First-principles data

| formula | symmetry | system | theory | result |
|---|---|---|---|---|
| CoPdNi2Te6 | R3, #146 | Cu-for-Ni substitution (Cu(Ni)) (next to 1 Pd and 6 Te), site fraction 1/6 | PET-OMat-S (machine-learned potential) | ΔE_sub 0.50 eV |
| MgTl2SiTe4 (100) | I-42m, #121 | 16.7 Å thick film | DFT-LDA | VBM depth below vacuum 5.61 eV |
| HfTa3C2 | P-3m1, #164 | - | hybrid DFT (HSE06) | formation enthalpy -0.76 eV/atom |
| Au2Cu2AlIn3Te8 | C2, #5 | - | DFT (r2SCAN) | mean In–neighbor distance (4 nearest neighbors) 2.819 Å; mean Al–neighbor distance (4 nearest neighbors) 2.671 Å |